Calculated properties

1. diffusion of the Al vacancy along the Σ3 (111)[1-10] symmetric tilt grain boundary in CsCl-type NiAl: GGA-PBEsol (remark: not checked against measurements) segregation energy referenced to the identical defect in bulk NiAl (negative values favor segregation) -0.19 eV
2. adsorbed SiH₃SiH on the silicon-terminated (210) surface of TiSi (indexed with b < c < a): RPBE//rev-vdW-DF2 (remark: the same calculation in rev-vdW-DF2 missed its lab check) formation energy ΔE_f with respect to gaseous SiH₄ and H₂ -0.36 eV
3. (100) facet of HfN, Hf/N-terminated, with adsorbed NO, 1.03 nm² cell: r²SCAN+rVV10//rev-vdW-DF2 (remark: not checked against measurements; the surface itself rearranges; may be too high, as it was run without spin) mean adsorption energy (per adsorbate, negative for favorable adsorption) at a surface density of 6.8 nm⁻² -2.90 eV
4. Si(001)-(2×1) with no spectator adsorbates around the reaction site, reaction SiH3* → SiH2* + H* (decomposition of an adsorbed fragment; the group's H moves to a surface Si atom that is three or more bonds from its site, and its Si atom bonds to a surface Si atom that is two bonds from its site) at the two atoms of one dimer (Si-SiH3 and Si-H), 2.36 nm² cell: HSE06-D3(BJ)//r²SCAN+rVV10 (remark: r2SCAN+rVV10 missed its lab check on barriers; a bare dimer is flat rather than buckled in some state; a spin crossing wasn't calculated) reaction barrier 1.06 eV, reverse barrier 1.64 eV